Computed values

Compound & Case & Theory & Remark & Result \\
\hline
α-cristobalite SiO2(101) with 4.9 single silanols per nm² & etch step (*O)3Si(NH2) + HF(g) → (*O)3SiF + NH3(g) (HF replacing NH2), 1.63 nm² cell & r²SCAN+rVV10 & this method missed its lab check on barriers & activation energy from the adsorbed state 0.98 eV; ΔE$_{TS}$ vs. isolated reactants 0.11 eV; ΔE‡_rev (adsorbed products → TS) 1.18 eV \\
Ru(0001), with a quarter layer of O in hcp hollows (2×2) & reaction aniline → NHPh* + H* (by N-H scission, on the surface's metal atoms), 1.01 nm² cell & optB88-vdW//r²SCAN+rVV10 & r2SCAN+rVV10 missed its lab check on barriers & activation barrier from the adsorbed state 1.49 eV; saddle-point energy relative to the isolated reactants -0.15 eV \\
dimerized Si(100)-(2×1) surface saturated with one H atom per dimer atom & reaction Si-H* + PH2(tBu) → Si-PH(tBu)* + H2 (PH2(tBu) = (tert-butyl)phosphine), slab cell with a surface area of 1.18 nm² & r²SCAN+rVV10 & this method missed its lab check on barriers & activation barrier from the adsorbed state 1.85 eV; saddle-point energy relative to the isolated reactants 1.53 eV \\
H-terminated Si(001)-(2×1) except at the reaction site & reaction Si3H8(g) → Si2H5* + SiH3* (dissociative adsorption) at neighbouring atoms of two dimers in one row (bare Ge and bare Ge), lateral cell area of 2.36 nm² & RPBE//r²SCAN+rVV10 & r2SCAN+rVV10 missed its lab check on barriers & activation energy from the adsorbed state 0.48 eV; energy of the transition state above the separated reactants 0.62 eV; reverse barrier height E$_b$,rev 2.00 eV; overall activation energy, largest rise from any state to a later one 0.62 eV \\
OH-terminated amorphous Al$_2$O$_3$ (7.2 OH nm⁻²) & reaction O-H* + Si(nBu)(OH)3 → O-Si(nBu)(OH)2* + H2O (Si(nBu)(OH)3 = butyltrihydroxysilane), slab cell with a surface area of 1.11 nm² & r²SCAN+rVV10 & this method missed its lab check on barriers; a lower path may exist; one patch of a glass that a learned potential made; the saddle covers only part of the step; the slab has a lower form & activation barrier from the adsorbed state 1.20 eV; saddle-point energy relative to the isolated reactants -0.85 eV \\
bare monoclinic HfO2(-111) & ligand transfer O* + MoF6 → O-MoF5* + F*, which hands F to a top Hf atom (originally bonded to 6 O), 1.31 nm² cell & r²SCAN+rVV10 & not checked against measurements; a higher saddle may lie on the way & activation energy from the adsorbed state 0.18 eV; ΔE$_{TS}$ (relative to the separated reactants) -2.65 eV; transition-state energy relative to the final state, E$_{TS}$ − E$_{FS}$ 0.40 eV \\
amorphous Si$_3$N$_4$ with surface densities of 4.3 NH$_2$ and 4.3 NH per nm² & reaction AlH3(NMe3) → AlH3* + NMe3 (AlH3(NMe3) = trihydrido(trimethylamine)aluminium), slab cell with a surface area of 1.16 nm² & optB88-vdW//r²SCAN+rVV10 & r2SCAN+rVV10 missed its lab check on barriers; its edge-sharing tetrahedra may be unusually reactive; one patch of a glass that a learned potential made; the saddle may be that of another motion; the slab has a lower form & activation barrier from the adsorbed state 0.38 eV; saddle-point energy relative to the isolated reactants -0.77 eV \\
otherwise H-covered Ge(001)-2×1, strained by −1.5% in its plane & reaction Cl* + H* → HCl(g) (recombinative desorption; both atoms leave one Ge atom) with both atoms from the first of two neighbouring top atoms that aren't dimerised (GeH-Cl and GeH-H), 2.48 nm² cell & r²SCAN+rVV10 & this method missed its lab check on barriers & activation barrier 1.89 eV; ΔE‡_rev (adsorbed products) 0.63 eV \\